Computed values

formula; space group; case; theory; computed band gap [eV]
TlSbTeO6; P312; -1% biaxial strain in the (0001) plane; HSEsol; 3.1
chalcopyrite ZnGeSb2; -; -; TM; 0.2
As2 Be1 Sn1; I-42d; in the BeSnP2 lattice; r²SCAN+rVV10; 0.8
C1 Ge5 Sn2; Cmm2; under biaxial strain of +1.6% in the (100) plane, other dimensions fixed; rSCAN; 0.0